Task: estimate the rev-vdW-DF2//PBE0-D3(BJ) result for the gas-phase reaction Al(CH3CH2CH2CH2)(CH3)2 → AlH(CH3)2 + CH3CH2CHCH2 (remark: the same calculation in ωB97M-V missed its lab check on main-group barriers; the saddle lies below the separated products).
Answer: activation enthalpy ΔH‡ at 298 K, one step 94.7 kJ/mol

Q: What does r²SCAN-D4//PBE0-D3(BJ) give for the gas-phase reaction AlBr3 + H2O → AlBr2(OH) + HBr (remark: not checked against measurements; the saddle lies below the separated products; the reactants first form a complex; the barrier from the reactants' complex may be much higher)?
A: The Δ‡H (one step, 298 K, from separated reactants) is -17.1 kJ/mol.

Q: What does CCSD(T)//PBE0-D3(BJ) give for the gas-phase reaction SiF4 + H2S → SiF3(SH) + HF (remark: not checked against measurements; the barrier from the reactants' complex may be much higher)?
A: The Δ‡H (one step, 298 K, from separated reactants) is 184.9 kJ/mol.

Q: What does ωB97M-V//PBE0-D3(BJ) give for the gas-phase reaction Sn(iPr)4 → SnH(iPr)3 + propene (remark: not checked against measurements)?
A: The ΔH‡_298K for a single step is 312.5 kJ/mol, the one-step activation free energy at 298 K and 1 bar is 314 kJ/mol, the one-step activation free energy at 500 K and 1 bar is 313 kJ/mol and the one-step activation free energy at 700 K and 1 bar is 312 kJ/mol.

Task: estimate the ωB97M(2)//PBE0-D3(BJ) result for the gas-phase reaction Al(C2H5)2(acac) → Al(CH3C(O)CHC(CH2)O)(C2H5) + C2H6 (acac: acetylacetonate) (remark: the same calculation in ωB97M-V missed its lab check on main-group barriers).
Answer: activation enthalpy ΔH‡ at 298 K, one step 226.1 kJ/mol

Q: What does ωB97M-V//ωB97X-D3(BJ) give for the gas-phase reaction MoOF4 + SiH(OSiH3)3 → MoO(Si(OSiH3)3)F3 + HF (second reactant: a molecular model of a hydride; surface modeled: silica) (remark: not checked against measurements; another of the model's groups binds in the highest saddle, which may lie too low)?
A: The enthalpy of activation at 298 K (singlet pathway, from separated reactants) is 159.8 kJ/mol.

Q: What does ωB97M-V//ωB97X-D3(BJ) give for the gas-phase reaction HfCpCl3 + Si(CH3)(OSiH3)3 → Hf(CH3)CpCl2 + SiCl(OSiH3)3 (second reactant: a molecular model of a methyl; surface modeled: a low-k organosilicate) (remark: not checked against measurements; another of the model's groups binds in the highest saddle, which may lie too low)?
A: The enthalpy of activation at 298 K (singlet pathway, from separated reactants) is 145.3 kJ/mol.

Task: estimate the PBE0-D3(BJ)//ωB97X-D3(BJ) result for the gas-phase oxidative addition RhH(CO)3 + SiH2Cl2 → RhH(SiH2Cl)Cl(CO)3 (remark: the same calculation in ωB97M-V missed its lab check on activation energies).
Answer: enthalpy of activation at 298 K (singlet pathway, from separated reactants) 55.6 kJ/mol

Task: estimate the ωB97M-V result for the gas-phase reaction Rh(thd)(CO)2 + H2 → RhH(CO)2 + Hthd (thd: 2,2,6,6-tetramethyl-3,5-heptanedionato) (remark: not checked against measurements; the saddle lies below the separated products; oxidative addition wasn't searched).
Answer: Δ‡H (one step, 298 K, from separated reactants) 119.2 kJ/mol, GTS − ΣG(separated reactants) at 298 K and 1 bar, one step 149 kJ/mol, GTS − ΣG(separated reactants) at 500 K and 1 bar, one step 171 kJ/mol, GTS − ΣG(separated reactants) at 700 K and 1 bar, one step 194 kJ/mol and ΔS_act at 298 K, 1 bar (one step, reactants at infinite separation) -100 J/(mol K)

Task: estimate the CCSD(T)//PBE0-D3(BJ) result for the gas-phase reaction InH2(NEt2) → InH3 + EtN=CHMe (remark: not checked against measurements).
Answer: ΔH‡_298K for a single step 124.5 kJ/mol

Q: What does r²SCAN-D4//ωB97X-D3(BJ) give for the oxidative addition Co(CO)2(NO)(g) + CH4(g) → CoH(CH3)(CO)2(NO)(g) (remark: the same calculation in ωB97M-V missed its lab check on activation energies; spin-contaminated)?
A: The enthalpy of activation at 298 K (singlet pathway, from separated reactants) is 81.3 kJ/mol.

Task: estimate the PW6B95-D3(BJ)//ωB97X-D3(BJ) result for the gas-phase oxidative addition Pt(CH3)2 + NH3 → PtH(CH3)2(NH2) (remark: the same calculation in ωB97M-V missed its lab check on activation energies).
Answer: enthalpy of activation at 298 K (singlet pathway, from separated reactants) 72.4 kJ/mol